gaseous RuH2(PF3)3⁻ (doublet, anion of: dihydridotris(trifluorophosphine)ruthenium) was studied in ωB97X-D3(BJ), where its min ∠P-Ru-P equals 98 degrees and its widest angle at ruthenium between two Ru–P bonds equals 105 degrees.